Computed values

α-cristobalite SiO₂(101) slab with 4.9 surface NH₂ sites per nm², reaction N-H* + BCl3 → N-BCl2* + HCl (first ligand exchange), 1.63 nm² cell by transition-state theory on r2SCAN+rVV10 (remark: this method missed its lab check on barriers; the products lie above the transition state; the surface is metastable, as it has a lower form) -> log10 of the rate constant (s⁻¹) for reaction from the adsorbed state at 100 °C 5.1, log10 of the rate constant (s⁻¹) for reaction from the adsorbed state at 200 °C 6.8, log10 of the rate constant (s⁻¹) for reaction from the adsorbed state at 300 °C 7.9, log10 of the rate constant (s⁻¹) for reaction from the adsorbed state at 400 °C 8.6